compound	system	functional	remark	segregation energy from the film's middle (negative if favorable) [eV per N]
free-standing (-111) slab of monoclinic (P21/c) HfO2 with 6 cation layers	bare, doped with 1 N for O and 1 F for O per 44 Å² cell, dopants in the second cation layer	r²SCAN on r²SCAN+rVV10 geometries	the same calculation in r2SCAN+rVV10 missed its lab check	-0.137